| crystal | symmetry | theory | remark | result |
|---|---|---|---|---|
| Be₃Cd₂O₅ | I-4m2 | MACE-MPA-0 (machine-learned potential) | - | second-order elastic constant C44 57.58 GPa; polycrystalline Poisson's ratio ν (Hill average) 0.322; polycrystalline longitudinal sound velocity 6.503 km s⁻¹; transverse sound velocity v_t of the polycrystalline aggregate 3.335 km s⁻¹; elastic-constant Debye temperature T_D 512.6 K |
| Ba5As2OSe | P4/mmm | SevenNet-0 (machine-learned potential) | - | second-order elastic constant C44 12.39 GPa; polycrystalline Poisson's ratio ν (Hill average) 0.276; polycrystalline longitudinal sound velocity 3.075 km s⁻¹; transverse sound velocity v_t of the polycrystalline aggregate 1.711 km s⁻¹; elastic-constant Debye temperature T_D 172.0 K |
| Co₂In₃Y₃ | P-62m | SevenNet-l3i5 (machine-learned potential) | - | second-order elastic constant C44 27.26 GPa; polycrystalline Poisson's ratio ν (Hill average) 0.366; polycrystalline longitudinal sound velocity 3.764 km s⁻¹; transverse sound velocity v_t of the polycrystalline aggregate 1.728 km s⁻¹; elastic-constant Debye temperature T_D 206.2 K |
| Al₂B₂CrNb₃ | P3m1 | PET-OMat-S (machine-learned potential) | - | second-order elastic constant C44 127.8 GPa; polycrystalline Poisson's ratio ν (Hill average) 0.234; polycrystalline longitudinal sound velocity 6.832 km s⁻¹; transverse sound velocity v_t of the polycrystalline aggregate 4.025 km s⁻¹; elastic-constant Debye temperature T_D 544.4 K |
| IrLiNbTl | F-43m | WC | - | second-order elastic constant C44 79.26 GPa; polycrystalline Poisson's ratio ν (Hill average) 0.345; polycrystalline longitudinal sound velocity 4.319 km s⁻¹; transverse sound velocity v_t of the polycrystalline aggregate 2.102 km s⁻¹; elastic-constant Debye temperature T_D 278.4 K |
| ilmenite-type ZnSiO3 | R-3 | PET-OMat-S (machine-learned potential) | - | second-order elastic constant C44 21.36 GPa; polycrystalline Poisson's ratio ν (Hill average) 0.351; polycrystalline longitudinal sound velocity 7.217 km s⁻¹; transverse sound velocity v_t of the polycrystalline aggregate 3.458 km s⁻¹; elastic-constant Debye temperature T_D 549.7 K |
| Ti2NiAl3 | R-3m | MACE-MPA-0 (machine-learned potential) | - | second-order elastic constant C44 76.28 GPa; polycrystalline Poisson's ratio ν (Hill average) 0.250; polycrystalline longitudinal sound velocity 7.281 km s⁻¹; transverse sound velocity v_t of the polycrystalline aggregate 4.202 km s⁻¹; elastic-constant Debye temperature T_D 565.6 K |
| CuFe₂Ru₉ | P4/mmm | PET-OMat-S (machine-learned potential) | - | second-order elastic constant C44 168.4 GPa; polycrystalline Poisson's ratio ν (Hill average) 0.257; polycrystalline longitudinal sound velocity 6.080 km s⁻¹; transverse sound velocity v_t of the polycrystalline aggregate 3.477 km s⁻¹; elastic-constant Debye temperature T_D 486.4 K |
| CaSb₂Sn | I-42d | PET-OMAD-S (machine-learned potential) | doubtful: the cell is unstable against strain in DFT | second-order elastic constant C44 10.58 GPa; polycrystalline Poisson's ratio ν (Hill average) 0.319; polycrystalline longitudinal sound velocity 3.377 km s⁻¹; transverse sound velocity v_t of the polycrystalline aggregate 1.740 km s⁻¹; elastic-constant Debye temperature T_D 177.6 K |
| IrKS₂ | P-3m1 | SevenNet-0 (machine-learned potential) | - | second-order elastic constant C44 20.80 GPa; polycrystalline Poisson's ratio ν (Hill average) 0.309; polycrystalline longitudinal sound velocity 3.996 km s⁻¹; transverse sound velocity v_t of the polycrystalline aggregate 2.101 km s⁻¹; elastic-constant Debye temperature T_D 252.7 K |
| Ag₂Mg₂Sb₄Sr₃ | P-3m1 | PET-MAD-S 1.6 (machine-learned potential) | - | second-order elastic constant C44 26.55 GPa; polycrystalline Poisson's ratio ν (Hill average) 0.226; polycrystalline longitudinal sound velocity 3.886 km s⁻¹; transverse sound velocity v_t of the polycrystalline aggregate 2.313 km s⁻¹; elastic-constant Debye temperature T_D 246.9 K |
| Ni2CuIn | P4/mmm | PET-OMat-S (machine-learned potential) | - | second-order elastic constant C44 87.66 GPa; polycrystalline Poisson's ratio ν (Hill average) 0.308; polycrystalline longitudinal sound velocity 4.932 km s⁻¹; transverse sound velocity v_t of the polycrystalline aggregate 2.595 km s⁻¹; elastic-constant Debye temperature T_D 364.7 K |
| CaInI3 | R3m | PET-OMAD-S (machine-learned potential) | - | second-order elastic constant C44 8.93 GPa; polycrystalline Poisson's ratio ν (Hill average) 0.305; polycrystalline longitudinal sound velocity 2.310 km s⁻¹; transverse sound velocity v_t of the polycrystalline aggregate 1.223 km s⁻¹; elastic-constant Debye temperature T_D 113.8 K |
| As₂BiCd₄K₄Sb | I4mm | PET-MAD-S 1.6 (machine-learned potential) | - | second-order elastic constant C44 12.39 GPa; polycrystalline Poisson's ratio ν (Hill average) 0.252; polycrystalline longitudinal sound velocity 3.004 km s⁻¹; transverse sound velocity v_t of the polycrystalline aggregate 1.730 km s⁻¹; elastic-constant Debye temperature T_D 183.9 K |
| Cu₃V | Fm-3m | r²SCAN | - | second-order elastic constant C44 132.5 GPa; polycrystalline Poisson's ratio ν (Hill average) 0.353 |
| ZnZrF6 | P-31c | SevenNet-0 (machine-learned potential) | - | second-order elastic constant C44 33.30 GPa; polycrystalline Poisson's ratio ν (Hill average) 0.139; polycrystalline longitudinal sound velocity 4.016 km s⁻¹; transverse sound velocity v_t of the polycrystalline aggregate 2.600 km s⁻¹; elastic-constant Debye temperature T_D 343.7 K |